Computed values

SrPdCu (Imma)
functional: r2SCAN
volume per atom: 19.4 A^3/atom

TiCu3Al2 (P63/mmc)
functional: r2SCAN
density: 6.00 g/cm^3
energy above the lowest-energy combination of other phases: 43 meV/atom
energy of cohesion: 4.20 eV atom⁻¹
density of states at the Fermi energy: 0.50 per eV per atom

zinc-blende MgTe
functional: HSE06
theoretical band gap: 3.27 eV
experiment: band gap 3.4 eV (zincblende, direct, low temperature)

tetragonal Ga8 Ni1 Zr2 (P4/mmm, No. 123)
functional: r2SCAN
density: 7.34 g/cm^3
energy above the lowest-energy combination of other phases: 34 meV/atom
energy of cohesion: 3.97 eV atom⁻¹
density of states at the Fermi energy: 0.30 per eV per atom

monoclinic Ag2 Hg1 S3 Se1 Si1 (Cm, No. 8)
functional: HSE06
volume per atom: 23.4 A^3/atom

orthorhombic Cu1 Ge3 V12 (Pmmm, No. 47)
functional: r2SCAN
volume per atom: 13.3 A^3/atom

hexagonal Fe3 Ta4 (P6/mmm, No. 191)
functional: r2SCAN
magnetization M: 0.69 μB per atom

triclinic Cd15 Mg8 S8 Se16 Sn1 (P1, No. 1)
functional: HSEsol
magnetization M: 0.00 μB per atom

triclinic ordered Mg₁.₈₇₅Hg₀.₁₂₅GaPN₄(1 0 0) surface (P1, No. 1)
functional: r2SCAN
specific surface energy: 1.41 J/m2

ScHf4N5 (R-3m)
functional: r2SCAN
shear modulus: 171 GPa
Young's modulus E: 423 GPa

rhombohedral As1 Bi1 Te3 (R3m, No. 160)
functional: HSE06
theoretical E_g (direct): 0.77 eV
theoretical SOC-corrected band gap: 0.08 eV

hexagonal ordered Sc₁.₅In₀.₅N (P6₃/mmc, No. 194)
functional: r2SCAN
density: 5.08 g/cm^3
energy above the lowest-energy combination of other phases: 6 meV/atom
energy of cohesion: 5.65 eV atom⁻¹
density of states at the Fermi energy: 0.34 per eV per atom

triclinic Pb15 Rh1 Te24 (P1, No. 1)
functional: r2SCAN+rVV10
bulk modulus B_0: 25 GPa

RbTmW2O8 (P-3m1), (0001) surface
functional: r2SCAN
remark: on (0001), next to O and W
r²SCAN co-adsorption energy of adjacent H₂ fragments: 1.07 eV

orthorhombic Ag1 S4 Sc6 (Cmcm, No. 63)
functional: r2SCAN
theoretical band gap: 0.00 eV

orthorhombic Ce1 Ni1 (Cmcm, No. 63)
functional: r2SCAN
formation energy from the elements: -0.26 eV atom⁻¹
experiment: formation enthalpy -60.6 kJ/mol (CrB type)

rhombohedral Al2 Mg3 Se6 (R3, No. 146)
functional: r2SCAN+rVV10
theoretical band gap: 2.74 eV

tetragonal ordered CaHg₀.₅Zn₀.₅Te₂ (I4̄2m, No. 121), neutral vacancy on the Zn sublattice, Zn-rich regime
functional: r2SCAN
formation energy E_f: 2.45 eV

tetragonal Ag1 In8 (I4/mmm, No. 139)
functional: r2SCAN
volume per atom: 24.9 A^3/atom

Li (Fm-3m)
functional: r2SCAN
formation energy from the elements: 0.00 eV atom⁻¹

wurtz-kesterite Li₂ZnSnS₄
functional: r2SCAN+rVV10
shear modulus: 20 GPa
Young's modulus E: 52 GPa

rhombohedral BiAlO₃ (R3c, No. 161)
functional: r2SCAN
remark: no self-trapped carrier was found
self-trapping energy of the electron polaron: 0.00 eV

tetragonal Ag3 Pb1 Se4 (I4̄2m, No. 121), neutral vacancy on the Ag sublattice, Ag-rich regime
functional: r2SCAN+rVV10
formation energy E_f: 1.06 eV

orthorhombic Cd1 N2 Si1(1 0 0) surface (Pna2₁, No. 33)
functional: r2SCAN+rVV10
specific surface energy: 1.95 J/m2